Calculated properties

A surface Si atom (bonded to 3 O, and to Cl of the adsorbate; 2.3 Å below the adsorbate-free surface's top heavy atom) beside reacted Cl2 (split into CH3Cl (with CH3 from the slab, with no bond to the surface) and Cl (on Si)) on α-cristobalite SiO2(101) with 4.9 Si-CH3 per nm² (coverage 0.61 per nm²) was studied in r2SCAN on r2SCAN+rVV10 geometries (remark: other products may be lower), where its Bader charge of Si (ground state) equals 3.17 e and its Bader charge of Si (with the core hole, counting its charge) equals 3.25 e.
Within r2SCAN on r2SCAN+rVV10 geometries, a surface Si atom (bonded to H and 2 Si, and to O of the adsorbate; level with the adsorbate-free surface's top heavy atom) beside reacted MoO2Cl2 (split into Cl2HMoO (with H from the slab, on Si) and O (on Si)) on Si(100)-(2×1), with one H on each dimer atom (coverage 0.85 per nm²) (remark: other products may be lower) is found to have a Bader charge of Si (ground state) of 1.44 e and a Bader charge of Si (with the core hole, counting its charge) of 0.48 e.
A surface Si atom (bonded to 3 N, and to N of the adsorbate; 0.3 Å below the adsorbate-free surface's top heavy atom) beside intact adsorbed NH3 on beta-Si3N4 (0001) (clean surface) (coverage 0.67 × 10¹⁴ cm⁻²) was studied in r2SCAN on r2SCAN+rVV10 geometries (remark: the surface is metastable, as it has a lower form), where its Bader charge of Si (ground state) equals 3.05 e and its Bader charge of Si (with the core hole, counting its charge) equals 2.98 e.